DFT results

zinc-blende GaAs (F-43m), S on As's site next to Si on As's site, charge 0; DFT (r2SCAN); Bader partial charge q on one gallium atom lying 1.4 Å from the defect center 0.54 e; q_Bader(Ga) averaged over 2 atoms 3.1 Å from the defect center 0.49 e; q_Bader(Ga) averaged over 2 atoms 3.2 Å from the defect center 0.75 e; q_Bader(As) averaged over 2 atoms 3.4 Å from the defect center -0.66 e; Bader partial charge q on one gallium atom lying 4.2 Å from the defect center 0.50 e; Bader partial charge q on one gallium atom lying 4.3 Å from the defect center 0.76 e